Computed values

PW91 predicts that a P_N center in a sheet of Y₂BNBr₂ (site fraction 1/4) (remark: doubtful) has a work function Φ of 4.54 eV.